First-principles data

formula	case	functional	remark	work function [eV]	change in work function from the unmodified surface [eV]
initially bare Ir(100), after adsorbing 27.2 O per nm²	1.18 nm² cell	RPBE//r²SCAN+rVV10	a rebuilt layer, which a real surface needn't reach; r2SCAN+rVV10 missed its lab check on level shifts	5.40	0.00